Computed values

| Crystal | Space group | System | Method | Remark | Electron work function [eV] |
|---|---|---|---|---|---|
| ZrNbSe4 | P2/m | sheet, 2 layers | HSE06+D3(BJ) | doubtful | 5.16 |
| Mg8Ag6Sn | - | thin (10-11)-oriented layer, about 13 Å thick (on the ordered crystal's own axes), with Li for the outermost Ag | PBEsol | - | 3.54 |
| TiPdAu2 | Pmmn | (100) surface, 4.7 Å film | WC | - | 4.93 |
| Ir8Rh2Co (001) surface | C2/m | 11.6 Å film | HSE06 | doubtful | 4.83 |
| Sc2O (11-20) surface | P-3m1 | 4.8 Å film | LDA | - | 2.47 |
| Y2Pd4Sn (10-11) surface | R-3m | 3.9 Å film | TM | - | 3.98 |
| Ni6Cu3Sn2Sb (10-10) surface | P-3m1 | 3.6 Å film | r2SCAN | - | 4.39 |
| Ti2VMoC4 (11-20) surface | R3m | 4.5 Å film | HSE06 | - | 4.15 |
| Pt4NiAg | P4/mmm | (110) surface, 7.8 Å film | PBEsol | - | 5.41 |
| CeRuSn | C2/m | (001) surface, 4.8 Å film | PBEsol | - | 3.78 |
| AuSn3Sb (001) surface | P21/c | 5.9 Å film | r²SCAN+rVV10 | - | 4.27 |
| CaPd2GaGe (100) surface | P4/nmm | 4.2 Å film | PBEsol | - | 3.74 |
| SrGa5 | P6/mmm | (11-20) surface, 4.6 Å film | HSEsol | - | 3.85 |
| CaZn3Ga (100) surface | I4mm | 6.3 Å film | r2SCAN | - | 3.82 |
| Ti4In (010) surface | Immm | 5.8 Å film | r2SCAN | - | 3.75 |
| Hf5NbRu4 (110) surface | P4/mmm | 9.1 Å film | r2SCAN | - | 4.33 |